Relaxed structures from a DFT study of a recoiling As atom in AlAs (F-43m); bonded to 4 Al, 144-atom cell at 0 K, 33° from pointing at a bonded neighbour, on a line that passes 0.2 Å from the As atom 4.0 Å ahead

They can include metastable forms, forms that only their symmetry keeps from distorting, and reference structures, such as a clean host or a free molecule. Many lattices were held, and may come from another functional. Learned potentials proposed many of the starting structures, and made any amorphous part.

A supercell after a recoil (72 Al and 72 As atoms), relaxed in r2SCAN:
144
Lattice="11.3525 -8.5144 -8.5144 11.3525 -8.5144 8.5144 -11.3525 -8.5144 8.5144" pbc="T T T"
As 10.073 -9.809 -7.091
Al 11.513 -11.206 -5.662
Al 8.659 -8.382 -5.678
As 10.071 -12.644 -4.273
As 15.756 -12.621 -4.269
As 7.227 -9.804 -4.268
As 12.943 -9.801 -4.269
Al 5.807 -14.074 -2.852
Al 11.48 -14.072 -2.864
Al 8.649 -11.233 -2.867
Al 17.156 -14.027 -2.839
Al 14.392 -11.165 -2.804
Al 5.815 -8.399 -2.837
As 12.934 -12.673 -1.466
As 10.057 -9.786 -1.455
As 4.399 -15.477 -1.411
As 10.076 -15.497 -1.429
As 15.751 -15.487 -1.432
As 7.227 -12.633 -1.426
As 4.381 -9.808 -1.432
As 7.227 -6.966 -1.432
As 4.395 -4.11 -1.417
Al 11.493 -11.243 -0.152
Al 8.533 -14.187 -0.07
Al 0.134 -16.889 0.025
Al 5.805 -16.914 0.022
Al 11.477 -16.943 -0.008
Al 17.156 -16.9 0.002
Al 2.957 -14.059 0.003
Al 14.335 -14.069 -0.015
Al 0.107 -11.21 -0.028
Al 5.773 -11.242 -0.006
Al 2.965 -8.394 0.001
Al 8.645 -8.384 -0.017
Al 0.126 -5.547 0.032
Al 5.82 -5.549 0.007
Al 2.999 -2.695 0.05
As 10.058 -18.323 1.419
As 15.743 -18.334 1.407
As 1.559 -15.489 1.42
As 12.921 -15.511 1.393
As 18.592 -15.487 1.408
As 4.388 -12.652 1.417
As 10.059 -12.655 1.414
As 15.787 -12.669 1.385
As -1.284 -12.645 1.406
As 1.541 -9.81 1.406
As 7.204 -9.791 1.392
As 12.902 -9.826 1.416
As -1.29 -6.983 1.414
As 4.381 -6.963 1.41
As 1.559 -4.127 1.425
As 4.403 -18.314 1.455
As 7.212 -15.5 1.47
Al 11.476 -19.751 2.821
Al 17.167 -19.748 2.828
Al 14.321 -16.938 2.835
Al 0.148 -14.054 2.822
Al 17.188 -14.067 2.835
Al -2.708 -11.209 2.804
Al 2.955 -11.236 2.823
Al 11.476 -11.229 2.834
Al 14.47 -11.238 2.824
Al 0.131 -8.383 2.828
Al 5.781 -8.385 2.84
Al -2.7 -5.549 2.817
Al 5.899 -19.669 2.904
Al 8.566 -17.021 2.903
Al 3.046 -16.812 2.9
Al 11.458 -14.238 2.853
Al 5.689 -14.144 2.9
Al 8.478 -11.255 2.852
Al 2.987 -5.529 2.854
As -1.272 -15.481 4.247
As 15.746 -15.492 4.236
As -4.106 -12.646 4.246
As -1.286 -9.807 4.246
As 4.382 -9.817 4.249
As -4.121 -6.967 4.245
As 1.558 -6.972 4.247
As 7.221 -6.96 4.233
As 10.063 -21.153 4.256
As 15.744 -21.161 4.25
As 12.894 -18.332 4.251
As 10.005 -15.519 4.281
As 7.195 -12.708 4.28
As 12.902 -12.653 4.255
As 1.551 -12.645 4.257
As 10.054 -9.809 4.263
As 7.094 -18.204 4.39
As 4.515 -15.618 4.385
Al 8.58 -19.669 5.585
Al 0.177 -16.898 5.641
Al 3.047 -14.122 5.564
Al 11.479 -22.556 5.66
Al 14.313 -19.751 5.666
Al 11.453 -16.934 5.674
Al -2.686 -14.068 5.666
Al 5.781 -11.258 5.672
Al -5.512 -11.231 5.67
Al 0.135 -11.229 5.658
Al -2.716 -8.402 5.657
Al 2.97 -8.391 5.669
Al 8.562 -14.151 5.771
Al 14.403 -14.156 5.769
Al 11.49 -11.226 5.832
Al 8.546 -8.306 5.766
As 4.515 -18.247 6.964
As 7.098 -15.62 6.969
As 10.081 -23.994 7.092
As 12.897 -21.158 7.09
As 7.234 -21.136 7.076
As 10.03 -18.323 7.086
As 1.571 -15.476 7.07
As 12.873 -15.493 7.096
As 4.391 -12.686 7.085
As 10.04 -12.672 7.107
As -1.28 -12.647 7.087
As -4.121 -9.808 7.1
As 1.559 -9.817 7.084
As 7.215 -9.838 7.101
As 12.94 -9.78 7.121
Al 3.157 -16.865 8.317
Al 5.775 -19.675 8.44
Al 8.588 -16.816 8.434
Al 5.906 -14.124 8.425
Al 8.631 -22.549 8.495
Al 0.167 -14.058 8.484
Al 2.991 -11.252 8.482
Al -2.7 -11.239 8.517
Al 8.648 -11.235 8.544
As 7.243 -18.316 9.893
As -1.298 -15.461 9.902
As 4.41 -15.479 9.906
As 7.215 -12.653 9.931
As -4.137 -12.638 9.929
As 1.561 -12.643 9.923
Al 5.84 -16.901 11.302
Al 0.136 -16.78 11.344
Al 2.998 -14.063 11.313
Al -2.703 -14.032 11.345
As 4.424 -18.3 12.777
As 1.581 -15.464 12.778
Al 2.995 -16.889 14.194
